Ta2NbW3 (Cmmm), under biaxial strain of -2% in the (001) plane by r2SCAN -> mean atomic volume 16.6 A^3/atom
Zn3InGaO6 (R3m), at 15 GPa by PBE -> mean atomic volume 11.2 A^3/atom